Computed values

ωB97X-D3(BJ) gives the gas-phase formation of Ga(CH3)2Cl and Al(CH3)Cl2 from Ga(CH3)3 and AlCl3 via ligand exchange a r(Ga–C) of the reacting bond in the first reactant of 1.97 Å, a Mayer bond order in reactant 1 of the Ga–C bond involved in the reaction of 1.03, a first reactant's Hirshfeld charge on gallium of 0.52 e, a length of the aluminum–chlorine bond that reacts in the second reactant of 2.07 Å, a BO_Mayer(Al–Cl) of the reacting bond in reactant 2 of 1.27 and an Al Hirshfeld charge (reactant 2) of 0.54 e.
ωB97X-D3(BJ) gives the gas-phase formation of GaH(CH3)2 and Si(CH3)4 from Ga(CH3)3 and SiH(CH3)3 via ligand exchange a r(Ga–C) of the reacting bond in the first reactant of 1.97 Å, a Mayer bond order in reactant 1 of the Ga–C bond involved in the reaction of 1.03, a first reactant's Hirshfeld charge on gallium of 0.52 e, a length of the silicon–hydrogen bond that reacts in the second reactant of 1.49 Å, a BO_Mayer(Si–H) of the reacting bond in reactant 2 of 0.94 and a Si Hirshfeld charge (reactant 2) of 0.36 e.
ωB97X-D3(BJ) gives gaseous GaMe2(NEt2)⁺ (doublet, cation of: (diethylamido)dimethylgallium) a centre-to-ligand Ga–C distance of 1.934 Å, a r(Ga-N) of 2.020 Å, a C–Ga–C angle of 143 °, a smallest ∠(C–Ga–N) of 107 ° and a maximum C–Ga–N valence angle of 110 °.
ωB97X-D3(BJ) predicts that gaseous GaPhCl2⁺ (doublet, cation of: dichloro(phenyl)gallium) has a centre-to-ligand Ga–C distance of 1.972 Å, a centre-to-ligand Ga–Cl distance of 2.098 Å, a C–Ga–Cl angle of 117 ° and a Cl–Ga–Cl angle of 127 °.
PBE0-D3(BJ) predicts that gaseous [GaMe2I]2 has a central-atom-to-ligand Ga-C distance of 1.947 Å, a central-atom-to-ligand Ga-I distance of 2.746 Å, an intrinsic atomic orbital (IAO) charge of the central Ga atom of 0.64 e, a Q_Bader of the central Ga of 1.25 e and a M–M distance, where M is the central atom of 3.693 Å.
ωB97X-D3(BJ) gives gaseous GaEtCl⁺ (singlet, cation of: chloro(ethyl)gallium) a centre-to-ligand Ga–C distance of 1.929 Å, a r(Ga-Cl) of 2.039 Å and a C–Ga–Cl angle of 179 °.
ωB97X-D3(BJ) gives gaseous GaMe2⁺ (singlet, cation of: dimethylgallium) a centre-to-ligand Ga–C distance of 1.904 Å and a C–Ga–C angle of 180 °.
ωB97X-D3(BJ) predicts that gaseous GaMe2(iBu) (name: isobutyldimethylgallium) has a centre-to-ligand Ga–C distance of 1.976 Å, a narrowest C–Ga–C angle of 118 ° and a maximum C-Ga-C angle of 121 °.
ωB97X-D3(BJ) gives gaseous GaMeI2⁻ (doublet, anion of: diiodo(methyl)gallium) a r(Ga-C) of 2.011 Å, a centre-to-ligand Ga–I distance of 2.633 Å, a smallest ∠(C–Ga–I) of 106 °, a maximum C–Ga–I valence angle of 107 ° and an I–Ga–I angle of 107 °.
ωB97X-D3(BJ) gives gaseous GaMeI⁻ (singlet, anion of: iodo(methyl)gallium) a r(Ga-C) of 2.071 Å, a r(Ga-I) of 2.784 Å and a C–Ga–I angle of 92 °.
ωB97X-D3(BJ) predicts that the reactant complex of the gas-phase protolysis Ga(C2H5)3 + N2H4 → Ga(NH2NH)(C2H5)2 + C2H6 (singlet) has a Ga–C distance (bond broken in the reaction) of 2.00 Å, a Mayer bond order for the gallium–carbon bond that undergoes cleavage in the reaction of 0.98, a H–N distance (bond broken in the reaction) of 1.01 Å, a Mayer bond order for the hydrogen–nitrogen bond that undergoes cleavage in the reaction of 0.99, a r_Ga–N (bond formed during the reaction) of 2.18 Å and a MBO(Ga–N) for the bond formed during the reaction of 0.39.
PBE0-D3(BJ) gives gaseous GaMe2(GeH3) a central-atom-to-ligand Ga-C distance of 1.962 Å, a central-atom-to-ligand Ga-Ge distance of 2.436 Å, an intrinsic atomic orbital (IAO) charge of the central Ga atom of 0.73 e and a Q_Bader of the central Ga of 1.07 e.
ωB97X-D3(BJ) gives the transition state for gas-phase ligand exchange between Ga(CH3)3 and TiCl4 to give Ga(CH3)2Cl and Ti(CH3)Cl3 (step 1 of the 2-step singlet mechanism) a Ga–C distance (bond broken in the reaction) of 2.02 Å, a Mayer bond order for the gallium–carbon bond that undergoes cleavage in the reaction of 0.76, a Ti–Cl distance (bond broken in the reaction) of 2.40 Å, a Mayer bond order for the titanium–chlorine bond that undergoes cleavage in the reaction of 0.72, a r_Ga–Cl (bond formed during the reaction) of 2.38 Å and a MBO(Ga–Cl) for the bond formed during the reaction of 0.45.
ωB97X-D3(BJ) predicts that gaseous GaMe2(NC4H8) (name: dimethyl(pyrrolidino)gallium) has a centre-to-ligand Ga–C distance of 1.965 Å, a r(Ga-N) of 1.825 Å, a C–Ga–C angle of 128 ° and a C–Ga–N angle of 116 °.
ωB97X-D3(BJ) gives gaseous GaMe(NMe2)⁻ (singlet, anion of: (dimethylamido)(methyl)gallium) a centre-to-ligand Ga–C distance of 2.095 Å, a r(Ga-N) of 1.954 Å and a C–Ga–N angle of 98 °.
PBE0-D3(BJ) predicts that gaseous Ga(CH2SiMe3)Cl2 has a central-atom-to-ligand Ga-C distance of 1.921 Å, a central-atom-to-ligand Ga-Cl distance of 2.133 Å, an intrinsic atomic orbital (IAO) charge of the central Ga atom of 0.84 e and a Q_Bader of the central Ga of 1.48 e.
ωB97X-D3(BJ) gives gaseous GaMe2Br (name: bromodimethylgallium) a centre-to-ligand Ga–C distance of 1.953 Å, a r(Ga-Br) of 2.310 Å, a Br–Ga–C angle of 114 ° and a C–Ga–C angle of 133 °.
ωB97X-D3(BJ) gives gaseous Ga(tBu)3 (name: tris(tert-butyl)gallium) a centre-to-ligand Ga–C distance of 2.009 Å and a C–Ga–C angle of 120 °.
PBE0-D3(BJ) gives gaseous [GaMe2(OMe)]2 a central-atom-to-ligand Ga-C distance of 1.955 Å, a central-atom-to-ligand Ga-O distance of 1.962 Å, an intrinsic atomic orbital (IAO) charge of the central Ga atom of 1.00 e, a Q_Bader of the central Ga of 1.55 e and a M–M distance, where M is the central atom of 2.971 Å.
ωB97X-D3(BJ) predicts that the transition structure for gas-phase silyl-group transfer between Ga(C2H5)3 and SiH4 to form Ga(C2H5)2(SiH3) and C2H6 (on the S = 0 spin surface) has a Ga···C separation in the bond undergoing cleavage of 2.18 Å, a Mayer bond order of the breaking Ga–C bond of 0.59, a H···Si separation in the bond undergoing cleavage of 1.87 Å, a Mayer bond order of the breaking H–Si bond of 0.37, a length of the developing gallium–silicon bond of 2.62 Å and a forming-bond Ga-Si Mayer BO of 0.47.